First-principles data

the (112) PdPtS2 surface in I4122 was studied in r²SCAN, where its surface energy equals 0.82 J/m². Po2SbTl in P63/mmc was studied in r²SCAN+rVV10, where its net magnetic moment equals 0.00 μB per atom. Within r²SCAN+U, CmVO4 in P21/c is found to have a shear modulus of 45 GPa and a Young's modulus of 120 GPa. Hf3Mo4S14 in P312 was studied in r²SCAN+rVV10, where its formation energy equals -1.33 eV per atom. Within r²SCAN, CsTiMoO4(AsO4) in P3 is found to have a shear modulus of 17 GPa and a Young's modulus of 39 GPa. Within HSE, C2CaO6Sn in R-3 is found to have a theoretical least direct gap of 4.82 eV, a theoretical band gap with spin-orbit coupling of 4.74 eV, a density of 3.47 g/cm³ and an energy above competing phases of 79 meV/atom. Ta3Ti in R3m was studied in GGA-PBEsol, where its density equals 14.12 g/cm³, its energy above competing phases equals 32 meV/atom and its states at Fermi level equals 1.30 per eV per atom. Ca2Hf3O8 in C2/m was studied in r²SCAN0, where its formation energy equals -3.67 eV per atom. Al5CuHfTi in Pmm2 was studied in r²SCAN, where its density equals 5.66 g/cm³, its energy above competing phases equals 8 meV/atom, its cohesive energy equals 4.55 eV/atom and its states at Fermi level equals 0.27 per eV per atom. h-MgO was studied in HSE, where its net magnetic moment equals 0.00 μB per atom. Within r²SCAN, NaS2V in C2/m is found to have a density of 3.17 g/cm³, an energy above competing phases of -47 meV/atom, a cohesive energy of 4.24 eV/atom and a states at Fermi level of 0.15 per eV per atom. In3Ti in I4/mmm was studied in r²SCAN, where its bulk modulus equals 83 GPa.